{"formula": "SiH2Br* → SiH2* + Br* on the Si-terminated Mo3Si(110) surface", "xc": "optB88-vdW//rev-vdW-DF2", "remark": "not checked against measurements", "reaction energy (each species adsorbed separately) [eV]": -0.17}
{"formula": "In2O3 with an amorphous structure", "case": "O atom (bonded to 3 In; 2.44 Å from the defect) at interstitial H (charge -1; as H on metal; nearest metals In at 1.9 Å, In at 1.9 Å, In at 2.6 Å, In at 2.6 Å and In at 3.8 Å)", "xc": "LAK on r2SCAN geometries", "remark": "such values missed their lab check; a learned potential made the glass; usually not the lowest form at this charge", "quadrupole coupling C_Q of ¹⁷O [MHz]": 5.55}
{"formula": "subsurface interstitial C under the Nb(110) surface", "case": "1.6 C atoms/nm², most stable site 2.15 to 4.3 Å deep", "xc": "RPBE on rescaled rev-vdW-DF2 geometries", "remark": "the same calculation in rev-vdW-DF2 missed its lab check on pure metals", "absorption energy (C taken from gaseous CH4 minus 2 H2, negative if exothermic) [eV]": 0.57, "energy relative to C on the surface [eV]": -0.03}
{"formula": "aqueous conversion of [Ge(C4H3O6)(OH)3]²⁻ (trigonal bipyramidal, singlet, ligand bound by 1 alcohol O and 1 carboxyl O, protonated at alcohol O) to [Ge(C4H3O6)(OH)3(H2O)]²⁻ (octahedral, singlet, ligand bound by 1 alcohol O and 1 carboxyl O, protonated at alcohol O)", "case": "balanced by liquid water; ligand, in any protonation state: L-tartrate", "xc": "LC-ωPBE-D3(BJ)/SMD//B3LYP-D4 with no outer waters", "remark": "not checked against measurements", "standard Gibbs energy change at 25 °C [kJ/mol]": 36.8}
{"formula": "surface reaction Zn(C2H5)(ads) + IrF6(ads) → Zn(C2H5)F(ads) + IrF5(ads) on Ir(111)", "xc": "r2SCAN+rVV10//rev-vdW-DF2", "remark": "this method puts whole depositions too far uphill", "reaction energy (each species adsorbed separately) [eV]": -1.09}
{"formula": "amorphous ternary oxide containing indium and gallium in a mole ratio of 1 to 2", "case": "O atom (bonded to 3 Ga; 3.58 Å from the defect) at an O vacancy holding one H (charge -1; as H on metal; the missing O was bonded to 4 Ga; nearest metals Ga at 1.7 Å, Ga at 2.0 Å, Ga at 2.2 Å, Ga at 2.2 Å and Ga at 3.3 Å)", "xc": "HSE06 on r2SCAN geometries", "remark": "such values missed their lab check; a learned potential made the glass; it may ionize in a larger cell; metals trap two of the electrons, and in HSE06 such forms are almost never as stable as charge +1", "quadrupole coupling C_Q of ¹⁷O [MHz]": 6.19}
{"formula": "Tc + Tl system (two neutral atoms in free space)", "case": "vs. E_cm, classical scattering on the repulsive part of V(r), lowest state found", "xc": "scalar-relativistic LDA", "remark": "not checked against measurements", "momentum-transfer cross section (at 100 eV) [Å²]": 5.53, "momentum-transfer cross section (at 300 eV) [Å²]": 3.57, "momentum-transfer cross section (at 1000 eV) [Å²]": 2.07, "momentum-transfer cross section (at 3000 eV) [Å²]": 1.17}
{"formula": "O-site N dopant in amorphous InGaZnO (In/Ga/Zn = 4/2/3)", "case": "on the oxygen site formerly bound to gallium at 1.88 Å, zinc at 2.05 and 2.06 Å and indium at 2.41 Å", "xc": "r2SCAN meta-GGA", "remark": "a learned potential made the glass; not checked against measurements, and a related check on crystals missed; one site in one model", "reaction energy of filling the O vacancy (negative if favourable) (from ½N2, charge 0 when empty and -1 when filled, Fermi level at the conduction band minimum) [eV]": -0.60, "reaction energy of filling the O vacancy (negative if favourable) (from ½N2, charge +2 when empty and -1 when filled, Fermi level at the conduction band minimum) [eV]": -0.47}
{"formula": "reaction Ni(Cp)* → Ni* + (Cp)* on Ni(111)", "xc": "optB88-vdW//rev-vdW-DF2", "remark": "this method puts whole depositions too far uphill", "reaction energy (each species adsorbed separately) [eV]": 0.22}
{"formula": "NF3(ads) on bare monoclinic-phase ZrO2(-111)", "case": "coverage 0.75 per nm², reacted: split into NO (with O from the surface, unbound) and 3 × F (on Zr), 3 F-N bonds opened", "xc": "RPBE-D3//r2SCAN+rVV10", "remark": "not checked against measurements; other products may be lower", "reactive adsorption energy from the gas (negative if exothermic) [eV]": -5.43}
{"formula": "loss of F⁻ from MoF2(NH2) on gas-phase electron attachment to leave neutral MoF(NH2)", "xc": "r2SCAN-D4//ωB97X-D3(BJ)", "remark": "not checked against measurements", "thermochemical threshold energy at 0 K [eV]": 2.25}
{"formula": "gaseous SnF4(NMe3)", "case": "name: tetrafluoro(trimethylamine)tin", "xc": "binary-encounter-Bethe (BEB) theory on Hartree-Fock orbitals with an ωB97M-V threshold", "remark": "not checked against measurements", "peak total electron-impact ionization cross section [Å²]": 15.4, "electron energy at the peak of the ionization cross section [eV]": 98}
{"formula": "diamond-cubic germanium", "case": "Li substitutional (Li_Ge), defect charge -3, off-center Li resembling an interstitial next to a vacancy, scattering by free carriers excluded, 1e20 defects per cm³", "xc": "PBEsol (partly with r2SCAN force constants) + T-matrix and Boltzmann transport", "remark": "the same calculation in r2SCAN missed its lab check on dopants that give free carriers; rough, as its electronic state depends on the k-points; the host's gap nearly or wholly closes in this functional; rough, as a distortion around the defect is nearly unstable; the force constants are rough; sensitive to a small gap between the defect's levels", "lattice thermal conductivity at 300 K (free paths limited by boundaries to 20 nm) [W/(m K)]": 4.24, "lattice thermal conductivity at 300 K (free paths limited by boundaries to 100 nm) [W/(m K)]": 6.33, "lattice thermal conductivity at 300 K (free paths limited by boundaries to 1000 nm) [W/(m K)]": 9.20}
{"formula": "wurtzite-structure Al0.75Sc0.25N with 8.33% of its cation sites occupied by Y", "case": "(0001) epitaxial film, +3% biaxial strain, alloy modeled by one Al32Sc12Y4N48 SQS", "xc": "r2SCAN+rVV10", "effective coordination number of Al": 3.9, "mean bond length of Al [Å]": 1.931, "effective coordination number of Y": 4.3, "mean bond length of Y [Å]": 2.242, "effective coordination number of Sc": 4.1, "mean bond length of Sc [Å]": 2.119}
{"formula": "adsorbate-free Ru(0001)", "case": "Ga atom (in ClGa; bonded to Cl, and to 3 Ru of the surface) of reacted GaCl3 (split into ClGa (on Ru) and 2 × Cl (on Ru)), surface concentration Γ = 0.99 nm⁻²", "xc": "RPBE ΔSCF on r2SCAN+rVV10 geometries", "remark": "its lab check passed, but had no case like this; its calibration, in a metal, may not carry over; other products may be lower", "core-level Ga 2p3/2 binding energy (from the Fermi level, calibrated to one measured line) [eV]": 1116.39}
{"formula": "N_O with added H near the a-HfO2/a-InGaZn4O7 interface", "case": "distance from interface 1 into the amorphous InGaZn4O7: 0.5 Å", "xc": "r2SCAN meta-GGA", "remark": "one site in one model; the passivant doesn't stay bonded at the defect; a nearby site is lower; a lower state of another sort isn't counted; includes a wider rearrangement of the stack; its depth differs with its charge; not checked against measurements", "binding energy (positive if bound) relative to interstitial H 5.8 Å into the amorphous InGaZn4O7 (Fermi level at the VBM of amorphous InGaZn4O7) [eV]": 2.30}